Calculated properties

We ran PET-OMat-S (machine-learned potential) on tetragonal Ag$_{8}$Mg$_{4}$CaSr [P4/mmm, No. 123] and found that its transverse sound velocity v$_{t}$ of the polycrystalline aggregate is 1.827 km s⁻¹ and its Θ$_{D}$ (elastic) is 219.8 K. We ran PET-OMat-S (machine-learned potential) on monoclinic NbTa$_{3}$C$_{5}$ [Cm, No. 8] and found that its transverse sound velocity v$_{t}$ of the polycrystalline aggregate is 3.864 km s⁻¹ and its Θ$_{D}$ (elastic) is 554.7 K. We ran PET-OMAD-S (machine-learned potential) on orthorhombic Al$_{2}$Cu$_{4}$Rh$_{4}$Nb$_{5}$Ti [Fmm2, No. 42] and found that its transverse sound velocity v$_{t}$ of the polycrystalline aggregate is 2.318 km s⁻¹ and its Θ$_{D}$ (elastic) is 317.7 K. When monoclinic Ta$_{2}$TiSi$_{2}$Ge$_{4}$ [C2, No. 5] is calculated with PET-MAD-S 1.6 (machine-learned potential), the transverse sound velocity v$_{t}$ of the polycrystalline aggregate is 3.511 km s⁻¹ and the Θ$_{D}$ (elastic) is 464.5 K. We ran MACE-MPA-0 (machine-learned potential) on monoclinic AgCd$_{3}$Sc$_{8}$ [C2/m, No. 12] and found that its transverse sound velocity v$_{t}$ of the polycrystalline aggregate is 2.380 km s⁻¹ and its Θ$_{D}$ (elastic) is 276.8 K. When tetragonal PdPt$_{4}$Fe$_{5}$ [P4/mmm, No. 123] is calculated with DFT-PBEsol, the transverse sound velocity v$_{t}$ of the polycrystalline aggregate is 2.734 km s⁻¹ and the Θ$_{D}$ (elastic) is 382.7 K. We ran HISS+SOC on In6AlGaPtO8 [F-43m] and found that its transverse sound velocity v$_{t}$ of the polycrystalline aggregate is 3.013 km s⁻¹ and its Θ$_{D}$ (elastic) is 413.0 K. We ran DFT (r2SCAN) on orthorhombic Pd$_{4}$Co$_{2}$Fe$_{2}$As$_{3}$P [Fmm2, No. 42] and found that its transverse sound velocity v$_{t}$ of the polycrystalline aggregate is 2.264 km s⁻¹ and its Θ$_{D}$ (elastic) is 319.2 K. When rhombohedral Cu$_{3}$CaSiGe$_{3}$O$_{12}$ [R$\bar{3}$, No. 148] is calculated with hybrid DFT (HSE06), the transverse sound velocity v$_{t}$ of the polycrystalline aggregate is 4.983 km s⁻¹ and the Θ$_{D}$ (elastic) is 788.3 K. When orthorhombic NiCu$_{3}$Au$_{5}$ [Fmm2, No. 42] is calculated with SevenNet-0 (machine-learned potential), the transverse sound velocity v$_{t}$ of the polycrystalline aggregate is 1.104 km s⁻¹ and the Θ$_{D}$ (elastic) is 150.7 K. We ran SevenNet-l3i5 (machine-learned potential) on monoclinic Ga$_{2}$Ni$_{4}$Zr$_{3}$HfSb$_{2}$ [C2, No. 5] and found that its transverse sound velocity v$_{t}$ of the polycrystalline aggregate is 2.131 km s⁻¹ and its Θ$_{D}$ (elastic) is 269.8 K. We ran DFT-PBEsol on Cs2Zn2STe2 [C2/m] and found that its transverse sound velocity v$_{t}$ of the polycrystalline aggregate is 1.561 km s⁻¹ and its Θ$_{D}$ (elastic) is 161.3 K. We ran PET-OMat-S (machine-learned potential) on monoclinic Sc$_{2}$Al$_{2}$Na$_{4}$Te$_{3}$Se$_{5}$ [Cm, No. 8] and found that its transverse sound velocity v$_{t}$ of the polycrystalline aggregate is 2.237 km s⁻¹ and its Θ$_{D}$ (elastic) is 253.0 K. When orthorhombic Ge$_{2}$SnSiO$_{8}$ [Imm2, No. 44] is calculated with rigid-ion Morse (force field), the transverse sound velocity v$_{t}$ of the polycrystalline aggregate is 3.550 km s⁻¹ and the Θ$_{D}$ (elastic) is 557.4 K. When orthorhombic PtWTa$_{2}$ [Ama2, No. 40] is calculated with EAM (force field), the transverse sound velocity v$_{t}$ of the polycrystalline aggregate is 2.092 km s⁻¹ and the Θ$_{D}$ (elastic) is 269.6 K. When tetragonal RhCo$_{2}$Fe$_{5}$ [I4/mmm, No. 139] is calculated with DFT (LDA), the transverse sound velocity v$_{t}$ of the polycrystalline aggregate is 3.336 km s⁻¹ and the Θ$_{D}$ (elastic) is 496.4 K. When tetragonal Co$_{8}$Si [I4/mmm, No. 139] is calculated with DFT-PBEsol, the transverse sound velocity v$_{t}$ of the polycrystalline aggregate is 3.532 km s⁻¹ and the Θ$_{D}$ (elastic) is 538.9 K. We ran EAM (force field) on rhombohedral Ni$_{3}$CoTaZr [R3m, No. 160] and found that its transverse sound velocity v$_{t}$ of the polycrystalline aggregate is 2.514 km s⁻¹ and its Θ$_{D}$ (elastic) is 355.2 K. We ran PET-OMat-S (machine-learned potential) on monoclinic Cd$_{4}$KRbCs$_{2}$P$_{4}$ [C2/m, No. 12] and found that its transverse sound velocity v$_{t}$ of the polycrystalline aggregate is 2.047 km s⁻¹ and its Θ$_{D}$ (elastic) is 212.8 K. We ran DFT-PBEsol on orthorhombic IrLa$_{3}$O$_{7}$ [Cmcm, No. 63] and found that its transverse sound velocity v$_{t}$ of the polycrystalline aggregate is 2.785 km s⁻¹ and its Θ$_{D}$ (elastic) is 382.5 K. When tetragonal Al$_{3}$Ga$_{2}$As$_{3}$Sb$_{2}$ [I$\bar{4}$m2, No. 119] is calculated with DFT-PBEsol, the transverse sound velocity v$_{t}$ of the polycrystalline aggregate is 2.770 km s⁻¹ and the Θ$_{D}$ (elastic) is 312.4 K. We ran PET-OMat-S+D3(BJ) (machine-learned potential) on monoclinic Zn$_{4}$Mg$_{4}$TeSe$_{7}$ [Pm, No. 6] and found that its transverse sound velocity v$_{t}$ of the polycrystalline aggregate is 2.092 km s⁻¹ and its Θ$_{D}$ (elastic) is 239.3 K. We ran SevenNet-l3i5 (machine-learned potential) on orthorhombic Ga$_{3}$AlZn$_{2}$Se$_{4}$S$_{4}$ [P222, No. 16] and found that its transverse sound velocity v$_{t}$ of the polycrystalline aggregate is 2.424 km s⁻¹ and its Θ$_{D}$ (elastic) is 282.3 K. We ran DFT-PBEsol on V2OH2F2 [C2/c] and found that its transverse sound velocity v$_{t}$ of the polycrystalline aggregate is 3.246 km s⁻¹ and its Θ$_{D}$ (elastic) is 489.6 K. When orthorhombic Al$_{4}$AgCuCo$_{2}$ [C222, No. 21] is calculated with EAM (force field) (remark: doubtful: it relaxed to a cell whose proportions differ from the given one's by over 8%), the transverse sound velocity v$_{t}$ of the polycrystalline aggregate is 2.774 km s⁻¹ and the Θ$_{D}$ (elastic) is 377.3 K. We ran MACE-MPA-0 (machine-learned potential) on monoclinic Sn$_{3}$Bi$_{2}$LaO$_{6}$Br$_{3}$ [Cm, No. 8] and found that its transverse sound velocity v$_{t}$ of the polycrystalline aggregate is 1.790 km s⁻¹ and its Θ$_{D}$ (elastic) is 215.8 K. When Fe5CoPd2Pt2 [Pmm2] is calculated with EAM (force field), the transverse sound velocity v$_{t}$ of the polycrystalline aggregate is 2.028 km s⁻¹ and the Θ$_{D}$ (elastic) is 291.7 K. We ran MACE-MPA-0 (machine-learned potential) on Ca3MgMo4O16 [C2] and found that its transverse sound velocity v$_{t}$ of the polycrystalline aggregate is 2.373 km s⁻¹ and its Θ$_{D}$ (elastic) is 339.9 K. When orthorhombic In$_{2}$V$_{3}$Ti [Amm2, No. 38] is calculated with hybrid DFT (HSE06), the transverse sound velocity v$_{t}$ of the polycrystalline aggregate is 3.162 km s⁻¹ and the Θ$_{D}$ (elastic) is 413.3 K. When monoclinic Zn$_{2}$SrK$_{2}$Se$_{2}$S$_{2}$ [Cm, No. 8] is calculated with SevenNet-0+D3(BJ) (machine-learned potential), the transverse sound velocity v$_{t}$ of the polycrystalline aggregate is 1.834 km s⁻¹ and the Θ$_{D}$ (elastic) is 206.1 K. When monoclinic ZrHf$_{3}$MgN$_{5}$ [Cm, No. 8] is calculated with MACE-MPA-0 (machine-learned potential), the transverse sound velocity v$_{t}$ of the polycrystalline aggregate is 3.601 km s⁻¹ and the Θ$_{D}$ (elastic) is 527.8 K. When tetragonal Al$_{6}$Ag$_{2}$Ni$_{3}$Co [I4mm, No. 107] is calculated with DFT (r2SCAN), the transverse sound velocity v$_{t}$ of the polycrystalline aggregate is 3.030 km s⁻¹ and the Θ$_{D}$ (elastic) is 428.1 K.